First-principles data

PET-OMat-S (machine-learned potential) gives Sn2SeS (P4/mmm) (remark: doubtful: the cell and its end members may not have kept one structure) an energy of mixing from SnSe and SnS in the Fm-3m structure of 14.27 meV/atom.